{"compound": "TlRhPaS3", "space_group": "Cmcm", "method": "DFT (r2SCAN)", "interband ε_2 at 0.5 eV": 0.25, "interband ε_2 at 0.75 eV": 6.7, "interband ε_2 at 1 eV": 9.3, "interband ε_2 at 1.25 eV": 7.9, "interband ε_2 at 1.5 eV": 8.3, "interband ε_2 at 2 eV": 7.2}
{"compound": "La2 Rh5 Sn1 Zn2", "space_group": "P4/mbm", "method": "DFT (r2SCAN)", "interband ε_2 at 0.5 eV": 49, "interband ε_2 at 0.75 eV": 27, "interband ε_2 at 1 eV": 22, "interband ε_2 at 1.25 eV": 26, "interband ε_2 at 1.5 eV": 22, "interband ε_2 at 2 eV": 19}
{"compound": "Cu1 Ir1 Mg1 Nb1", "space_group": "F-43m", "method": "DFT (r2SCAN)", "interband ε_2 at 3 eV": 17, "interband ε_2 at 5 eV": 10}
{"compound": "ordered VW0.5Mo0.5", "space_group": "F-43m", "method": "DFT (r2SCAN)", "interband ε_2 at 0.5 eV": 50, "interband ε_2 at 0.75 eV": 33, "interband ε_2 at 1 eV": 28, "interband ε_2 at 1.25 eV": 29, "interband ε_2 at 1.5 eV": 29, "interband ε_2 at 2 eV": 27}
{"compound": "La4 Pd1 S1 Se2", "space_group": "P2/m", "method": "r2SCAN+rVV10", "interband ε_2 at 0.5 eV": 39, "interband ε_2 at 0.75 eV": 27, "interband ε_2 at 1 eV": 19, "interband ε_2 at 1.25 eV": 14, "interband ε_2 at 1.5 eV": 11, "interband ε_2 at 2 eV": 4.0}
{"compound": "Cu3 La2 Ni2", "space_group": "C2/m", "method": "DFT (r2SCAN)", "interband ε_2 at 0.5 eV": 70, "interband ε_2 at 0.75 eV": 49, "interband ε_2 at 1 eV": 39, "interband ε_2 at 1.25 eV": 32, "interband ε_2 at 1.5 eV": 27, "interband ε_2 at 2 eV": 19}
{"compound": "La2Pt2Si", "space_group": "Immm", "method": "DFT (r2SCAN)", "interband ε_2 at 3 eV": 11, "interband ε_2 at 5 eV": 10}
{"compound": "Au1 Pd2", "space_group": "Immm", "method": "DFT (r2SCAN)", "interband ε_2 at 0.5 eV": 53, "interband ε_2 at 0.75 eV": 44, "interband ε_2 at 1 eV": 35, "interband ε_2 at 1.25 eV": 30, "interband ε_2 at 1.5 eV": 25, "interband ε_2 at 2 eV": 18}
{"compound": "PrCuSn2", "space_group": "Cmcm", "method": "DFT (r2SCAN)", "interband ε_2 at 0.5 eV": 86, "interband ε_2 at 0.75 eV": 51, "interband ε_2 at 1 eV": 38, "interband ε_2 at 1.25 eV": 30, "interband ε_2 at 1.5 eV": 31, "interband ε_2 at 2 eV": 23}
{"compound": "LaRuCu", "space_group": "Imma", "method": "DFT (r2SCAN)", "interband ε_2 at 3 eV": 19, "interband ε_2 at 5 eV": 8.7}
{"compound": "As1 Sb1 Sn1", "space_group": "P3m1", "method": "r2SCAN+rVV10", "interband ε_2 at 3 eV": 3.8, "interband ε_2 at 5 eV": 1.8}
{"compound": "Ba2MgGa3Ge4", "space_group": "P-4m2", "method": "DFT (r2SCAN)", "interband ε_2 at 3 eV": 21, "interband ε_2 at 5 eV": 6.6}